r2SCAN+U+rVV10 run on CrSbF₈ (C2/c, monoclinic) (remark: the magnetic order is undecided) finished: maximum on-site magnetic moment = 2.41 μ_B, μ_0M_s = 0.21 T, min(E_non-FM) − EFM = 0.0 meV per magnetic atom